Simulation summary

At the r2SCAN level, NbNiAl2 (space group Pmmn, No. 59) shows an electron-phonon interaction constant lambda of 0.485 and an electronic mean free path at T = 300 K of 2.694 nm.
At the PBEsol level, Ti2HfSn (space group Cmcm, No. 63) (in the Ti2TaSn lattice) shows an electron-phonon interaction constant lambda of 0.338 and an electronic mean free path at T = 300 K of 4.730 nm.
According to r2SCAN, BaScO3 (space group Pm-3m, No. 221) has an electron-phonon interaction constant lambda of 0.315 and an electronic mean free path at T = 300 K of 3.234 nm.
At the r2SCAN level, YPt (space group Pm-3m) (remark: doubtful: two programs disagree under PBEsol) shows an electron-phonon interaction constant lambda of 0.408.
At the PBEsol level, Zr2CS MAX phase (+1.5% equibiaxial strain in (10-10)) shows an electron-phonon interaction constant lambda of 0.142 and an electronic mean free path at T = 300 K of 21.46 nm.
At the PBEsol level, Sr2CdSi (space group Amm2, No. 38) (remark: doubtful) shows an electron-phonon interaction constant lambda of 0.301 and an electronic mean free path at T = 300 K of 3.952 nm.
According to r2SCAN, Ru3Ni (space group Pmm2, No. 25) has an electron-phonon interaction constant lambda of 0.473 and an electronic mean free path at T = 300 K of 4.750 nm.
According to r2SCAN, Ti2C (space group Pnnm, No. 58) (in the Sc2C lattice) has an electron-phonon interaction constant lambda of 0.724 and an electronic mean free path at T = 300 K of 1.662 nm.
According to PBEsol, alpha-VIr (space group Cmmm) has an electron-phonon interaction constant lambda of 0.228 and an electronic mean free path at T = 300 K of 8.938 nm.
At the r2SCAN level, RhAl3 (space group Cmcm, No. 63) shows an electron-phonon interaction constant lambda of 0.359 and an electronic mean free path at T = 300 K of 10.30 nm.
According to r2SCAN, BaCdAl2Si (space group Imm2, No. 44) has an electron-phonon interaction constant lambda of 0.360 and an electronic mean free path at T = 300 K of 9.216 nm.
According to PBEsol, Ta2WCN2 (space group Amm2, No. 38) (remark: doubtful) has an electron-phonon interaction constant lambda of 0.078 and an electronic mean free path at T = 300 K of 42.93 nm.
According to r2SCAN, RuIr3 (space group Cmmm, No. 65) has an electron-phonon interaction constant lambda of 0.466 and an electronic mean free path at T = 300 K of 7.372 nm.
According to r2SCAN, HfNbN2 (space group Pmma, No. 51) has an electron-phonon interaction constant lambda of 0.546 and an electronic mean free path at T = 300 K of 4.210 nm.
At the r2SCAN level, Ti3VC2Si2 (space group P3m1, No. 156) (in the Ti3VC2Ge2 lattice) (remark: doubtful) shows an electron-phonon interaction constant lambda of 0.974.
At the r2SCAN level, Mg6AlSn (space group Amm2, No. 38) shows an electron-phonon interaction constant lambda of 0.408 and an electronic mean free path at T = 300 K of 11.75 nm.
According to PBEsol, Ge3C (space group R3m) (-0.75% uniaxial strain along [11-20]) has an electron-phonon interaction constant lambda of 0.329 and an electronic mean free path at T = 300 K of 7.659 nm.
According to PBEsol, Sr2Ir (space group Fm-3m, No. 225) has an electron-phonon interaction constant lambda of 0.394 and an electronic mean free path at T = 300 K of 5.058 nm.
According to r2SCAN, HfPt2 (space group Cmcm, No. 63) has an electron-phonon interaction constant lambda of 0.574 and an electronic mean free path at T = 300 K of 5.230 nm.
At the PBEsol level, B19 WIr (space group Pmma) shows an electron-phonon interaction constant lambda of 0.423 and an electronic mean free path at T = 300 K of 8.463 nm.
At the r2SCAN level, TiAs (space group P63/mmc, No. 194) (uniaxially strained by +1.5% along [11-20]) shows an electron-phonon interaction constant lambda of 0.199 and an electronic mean free path at T = 300 K of 6.314 nm.
According to r2SCAN, La2AlSi2 (space group Immm, No. 71) (in the La2InSi2 lattice) has an electron-phonon interaction constant lambda of 0.858 and an electronic mean free path at T = 300 K of 2.976 nm.
At the PBEsol level, Hf2Ge (space group I4/mcm, No. 140) (uniaxially strained by +1.5% along [100]) shows an electron-phonon interaction constant lambda of 0.266 and an electronic mean free path at T = 300 K of 8.957 nm.
According to r2SCAN, CaCu5 (space group F-43m, No. 216) has an electron-phonon interaction constant lambda of 0.394 and an electronic mean free path at T = 300 K of 8.290 nm.
Experimentally, unstrained Cu (Fm-3m) has an electron–phonon coupling constant of 0.13 (tunnelling). At the r2SCAN level, Cu (uniaxially strained by +2% along [110]) shows an electron-phonon interaction constant lambda of 0.129 and an electronic mean free path at T = 300 K of 39.77 nm.
At the PBEsol level, VSn (space group P213) shows an electron-phonon interaction constant lambda of 0.323 and an electronic mean free path at T = 300 K of 4.222 nm.
According to PBEsol, Ca4Au (space group Pm-3m, No. 221) has an electron-phonon interaction constant lambda of 0.186 and an electronic mean free path at T = 300 K of 15.36 nm.
According to PBEsol, ZrTa2C2 (space group Immm, No. 71) has an electron-phonon interaction constant lambda of 0.292 and an electronic mean free path at T = 300 K of 10.20 nm.
At the PBEsol level, TaMoZn4 (space group F-43m, No. 216) (in the ZrMoZn4 lattice) shows an electron-phonon interaction constant lambda of 0.397 and an electronic mean free path at T = 300 K of 4.256 nm.
At the PBEsol level, TaMoAs2 (space group Imm2, No. 44) (+2% equibiaxial strain in (100), other strain components zero) shows an electron-phonon interaction constant lambda of 0.315 and an electronic mean free path at T = 300 K of 7.011 nm.
At the r2SCAN level, TaAu3Al2 (space group P4/mmm, No. 123) (remark: doubtful) shows an electron-phonon interaction constant lambda of 0.575.
According to r2SCAN, WAl (space group Fd-3m, No. 227) (remark: doubtful: two programs disagree under PBEsol) has an electron-phonon interaction constant lambda of 0.203.